1. AgCu2TiS4 [I-42m], Cl substituting for S, 1 in 16: DFT-r2SCAN average DOS within approximately ±0.4 eV of the Fermi level 0.599 states/eV per atom
2. hexagonal AuNbSe<sub>2</sub> [P6<sub>3</sub>/mmc, No. 194], (11-20) facet, 8.5 Å slab: DFT-PBEsol WF 4.46 eV
3. monoclinic In<sub>2</sub>ZnCu<sub>2</sub>Se<sub>5</sub> [Cm, No. 8]: MACE-MPA-0 (machine-learned potential) volume 25.1 Å³/atom
4. Bi4SnSiO10 [Cm]: SevenNet-0+D3(BJ) (machine-learned potential) (remark: doubtful: the cell and its end members may not have kept one structure) energy of mixing ΔE<sub>mix</sub> (reference states: Bi<sub>2</sub>SiO<sub>5</sub> and Bi<sub>2</sub>SnO<sub>5</sub>, both in space group Cmc21) 4.839 meV atom⁻¹